Within r²SCAN+SOC, C16H14K2N6O5 (C2) is found to have a spin-orbit-induced spin splitting in the valence band of 0.00 meV and a spin-splitting energy ΔE (CB) of 0.00 meV. Within r²SCAN+rVV10, Y5AuTe4 (I4/m) is found to have an elastic shear modulus of 35.5 GPa, a tensile modulus of 89.4 GPa, a Poisson ratio of 0.26, a crystal density of 6.70 g/cm³, a modulus of hydrostatic compression of 62.0 GPa and a universal anisotropy index (5G_V/G$_R$ + K$_V$/K$_R$ − 6) of 1.3. Within r2SCAN meta-GGA, Mg$_3$V$_2$Al$_{18}$ (Fd$\bar{3}$m) is found to have a reflectance at 450 nm of 70 %, a reflectance at 550 nm of 67 %, a reflectance at 633 nm of 66 % and a reflectance at 650 nm of 67 %. C$_{16}$H$_{16}$O$_5$ (P2$_1$) was studied in r²SCAN+rVV10, where its electron density-of-states effective mass equals 8.6 m_e, its electron effective density of states (Nc) at room temperature equals 6.3e+20 per cm³, its energy separation to the next conduction band equals 0.00 eV, its effective mass of a hole (m*$_h$) equals 13 m_e, its density of states effective mass of holes equals 7.9 m_e and its N$_V$ (300 K) equals 5.6e+20 per cm³. Within r2SCAN meta-GGA, AuGa (Pnma) is found to have a per-atom electron population of the occupied Au(5d) states of 9.5, an occupied Au 5d band center relative to the Fermi level of -5.49 eV, a per-atom electron population of the occupied Ga(4s) states of 1.3, an occupied Ga 4s band center relative to the Fermi level of -6.59 eV, a per-atom electron population of the occupied Ga(4p) states of 2.2 and an occupied Ga 4p band center relative to the Fermi level of -4.29 eV. Within r2SCAN meta-GGA, Y$_2$Co$_{12}$Si$_7$ (P$\bar{6}$) is found to have a N(E$_F$) of 0.57 per eV per atom. Within r2SCAN meta-GGA, Ti$_2$WSi$_6$ (C222) is found to have an average imaginary part of the interband relative permittivity (800–2500 nm) of 23. MgAlTiS$_4$ (Imma) was studied in r²SCAN shifted to the HSE06 gap, where its refractive index along the a axis at 589 nm equals 2.69, its refractive index n along [010] at λ = 589 nm equals 2.52 and its refractive index n in the crystallographic c direction at λ = 589 nm equals 2.67. Li$_2$GaBO$_4$ (I$\bar{4}$) was studied in r2SCAN meta-GGA, where its effective mass of electrons in the (001) plane equals 0.59 m_e and its electron effective mass along c equals 0.50 m_e. CrHfSnO6 (P-31c) was studied in r²SCAN+SOC, where its MCA constant equals -0.24 MJ/m³, its MAE equals -0.15 meV per magnetic atom and its magnetization due to electron spin equals 0.23 T. Pd$_5$Ag$_6$ (C2/m) was studied in r2SCAN meta-GGA, where its L* equals 79, its CIELAB red-green coordinate a* equals 1, its CIE b* equals 2 and its CIELAB chroma C* equals 3. Ta6NbMo5 (Cmmm) was studied in r2SCAN meta-GGA, where its compression modulus equals 228 GPa. Within r²SCAN+rVV10, Mn$_2$PdTe$_4$ (Fd$\bar{3}$m) is found to have a N(E$_F$) of 0.40 per eV per atom. Within HSE06 hybrid DFT, Rb$_3$NiO$_3$ (Cmcm) is found to have a calculated E$_g$ of 2.8 eV. Within HSE06 hybrid DFT, Sn3AsS6 (P21/m) is found to have a calculated E$_g$ of 0.0 eV. BaGe(AsO4)2 (C2/m) was studied in r2SCAN meta-GGA, where its energy offset between the first and second valence bands equals 0.04 eV. ScZn$_8$ (I4/mmm) was studied in r2SCAN meta-GGA, where its per-atom electron population of the occupied Sc(3d) states equals 2.6, its occupied Sc 3d band center relative to the Fermi level equals -1.86 eV, its per-atom electron population of the occupied Zn(3d) states equals 10 and its occupied Zn 3d band center relative to the Fermi level equals -7.85 eV. KHgF (P4/nmm) was studied in r²SCAN+SOC, where its spin-orbit-induced spin splitting in the valence band equals 0.00 meV, its k-linear spin-splitting coefficient of the valence band equals 0.00 eV Å, its spin-splitting energy ΔE (CB) equals 0.00 meV and its k-linear conduction-band spin-splitting coefficient equals 0.00 eV Å. Within r²SCAN+U, Li$_2$USnCl$_8$ (P$\bar{1}$) is found to have a per-atom electron population of the occupied Cl(3p) states of 5.4 and a chlorine 3p band centre (filled states only, valence band top at zero) of -2.53 eV. TiV12Mo6 (P-1) was studied in r2SCAN meta-GGA, where its V–Mo nearest-neighbor distance equals 2.56 Å, its shortest V–V distance equals 2.60 Å and its Ti–Mo nearest-neighbor distance equals 2.64 Å. CeRuGe3 (Pm-3n) was studied in r2SCAN meta-GGA, where its Ru–Ge nearest-neighbor distance equals 2.52 Å and its Ce–Ge nearest-neighbor distance equals 3.08 Å. Cs$_3$Zn(NO$_3$)I$_4$ (Pnma) was studied in r²SCAN+rVV10, where its effective hole mass parallel to a equals 1.6 m_e, its hole effective mass along the b axis equals 3.3 m_e and its hole effective mass along c equals 5.4 m_e. V$_6$RuGe (Pm$\bar{3}$) was studied in r2SCAN meta-GGA, where its EFG V$_{zz}$ (V) equals -3.63 ×10²¹ V/m², its η of the EFG at V equals 0.25, its magnitude of e²qQ/h at the V site equals 4.57 MHz, its highest ν$_{NQR}$(V) equals 0.972 MHz, its EFG V$_{zz}$ (Ru) equals 0.00 ×10²¹ V/m² and its EFG V$_{zz}$ (Ge) equals 0.00 ×10²¹ V/m². Within r2SCAN meta-GGA, Sr$_4$GaTaO$_8$ (Cmmm) is found to have a mean Bader charge on strontium atoms of 1.60 e, a mean Bader charge on gallium atoms of 2.00 e, a mean Bader charge on tantalum atoms of 2.95 e and a mean Bader charge on oxygen atoms of -1.42 e.